Computed values

Formula  Space group  System  Functional  Remark  Result
MoAlB (molybdenum aluminum boride)  C2/c  substitutional Pb impurity at the Al site, 1 in 10  r²SCAN  doubtful: it includes the strain energy of another functional's geometry  energy of substitution 3.55 eV
Sc2Se2Te  R3m  neutral Se vacancy (3-fold site), under -1% of biaxial strain in the (0001) plane, 35-atom cell  PBEsol0  -  highest spin magnetic moment among all atomic sites 0.000 Bohr magnetons